DFT results

Task: estimate the r2SCAN with semicore states result for a Ga atom (bonded to 4 O at 1.81 to 1.91 Å) (the lower in coupling of 2 such) in amorphous In-Ga-O with In:Ga = 1:2 (defect-free, melt-quenched sample 4) (remark: such values missed their lab check; a learned potential made the glass).
Answer: gallium-71 quadrupolar coupling C_Q -20.1 MHz

Q: What does HSE06 on r2SCAN geometries give for a Ga atom (bonded to 5 O; 3.33 Å from the defect) at interstitial H (charge +1; as a hydroxyl; nearest metals Ga at 2.4 Å, Ga at 2.4 Å, Ga at 2.8 Å, Ga at 3.0 Å and Ga at 3.3 Å) in amorphous Ga2O3 (remark: such values missed their lab check; a learned potential made the glass)?
A: The gallium-71 quadrupolar coupling C_Q is 17.6 MHz.